Simulation summary

reaction HI* + O* → OH* + I* on Al-terminated γ-TiAl(110) by harmonic transition-state theory on rev-vdW-DF2 (remark: this method missed its lab check on barriers) → common logarithm of the rate constant of the forward reaction in s⁻¹ per site, at 200 °C and unit coverages 11.1, common logarithm of the rate constant of the forward reaction in s⁻¹ per site, at 300 °C and unit coverages 11.2, common logarithm of the rate constant of the forward reaction in s⁻¹ per site, at 400 °C and unit coverages 11.3
3-layer stack of InSe in AbbA BccB CbbC stacking, stacking notation starts at the bottom, capitals mark anions by LDA (remark: not checked against measurements) → VBM energy with the top-side vacuum level set to zero -5.651 eV, E_C − E_vac,top -4.824 eV
otherwise H-covered 4H-SiC(11-20), reaction C2H4(g) → C2H4* (addition to dangling bonds; one C atom bonds to the bare site) at a bare Si atom, a neighbouring C bears H, 1.07 nm² cell by HSE06-D3(BJ)//r2SCAN+rVV10 (remark: not checked against measurements) → E(product) − E(separated reactants) -1.17 eV
gaseous HOI, name: hypoiodous acid by ωB97M-V//ωB97X-D3(BJ) (remark: not checked against measurements) → VIE 9.75 eV, ionization energy (adiabatic) 9.66 eV, vertical electron affinity (VEA) 0.56 eV, electron affinity (adiabatic) 1.61 eV